First-principles data

Calculations on a (10-10)-oriented rhombohedral Sc4RhInGa2 surface (R-3m, No. 166) (6.8 Å film) with GGA-PBEsol yield a specific surface energy of 1.4 J/m².
Calculations on a (010)-oriented monoclinic HgSn3SbAs surface (P21/m, No. 11) (8.2 Å film) with r²SCAN yield a specific surface energy of 0.3 J/m².
With EAM (force field), we obtain for a (100)-oriented tetragonal Ta8W surface (I4/mmm, No. 139) (4.9 Å film) a specific surface energy of 2.4 J/m².
With r2SCAN+D3(BJ), we obtain for a (010)-oriented monoclinic InAl2N3 surface (Cc, No. 9) (4.9 Å film) a specific surface energy of 2.3 J/m².